DFT results

formula  symmetry  functional  result
strontium zinc iodide Sr₂Zn₂I  P6̄m2, No. 187  r²SCAN+rVV10  formation energy -0.80 eV per atom
PdPtBi4  P4/mmm  r²SCAN+rVV10  solar absorptance αs (flat surface) 32 %; plasmonic quality factor −ε1/ε2 at 800 nm 0.82